Computed values

NiPt6Zn2 (#12)
functional: DFT (r2SCAN)
shear modulus: 70 GPa
Young's modulus: 190 GPa

KHf2Ta6C4Se8 (#164)
functional: DFT (r2SCAN)
bulk modulus: 46 GPa

CuTaO3 (Pnma)
functional: r2SCANh
magnetic moment: 0.00 μB/atom

CsTaW3Se2S6 (#194)
functional: r2SCAN+rVV10
volume: 25.1 Å³/atom